When a 2D slab of Sb₂SeTe₂ (+4.8% equibiaxial in-plane strain) is calculated with HSE06 hybrid DFT, the ionisation energy is 5.66 eV.
When Au2CuSn3 in P-3m1 (+1% uniaxial strain along [1-100]) is calculated with r2SCAN meta-GGA, the density of electronic states g(E) within roughly 0.4 eV on either side of the Fermi level is 0.325 states/eV per atom.
When Cu3Al in P-3m1 (at 2 GPa) is calculated with PBE+SOC, the density of electronic states g(E) within roughly 0.2 eV on either side of the Fermi level is 0.263 states/eV per atom and the mean magnitude of the group velocity on the Fermi surface is 8.192 10⁵ m/s.
When WRuSi₄ in C2/m is calculated with DFT-LDA, the average nearest-neighbor distance at the 10-coordinate Ru site is 2.569 Å.